Calculated properties

Formula  Symmetry  System  Method  Remark  Result
ZnMoO4  P2/c  Au substituting for Mo, 1 in 4  rVV10  doubtful: it includes the strain energy of another functional's geometry  substitution energy 10.2 eV
Cd2ZnSeTe2  Cm  -  r2SCAN-L  -  CBM effective mass 0.09 m₀
SrMg2O3(100)  Immm  5.0 Å film  DFT-HSE06  -  average nearest-neighbour interatomic distance 2.057 angstrom; film thickness measured between the outermost atomic centers 3.632 angstrom; minimum atomic pair distance r_min 1.914 angstrom
Sc5S2(001)  C2/c  15.5 Å film  r2SCAN+D3(BJ)-ATM  doubtful: it includes the strain energy of another functional's geometry  surface energy γ 1.5 J/m^2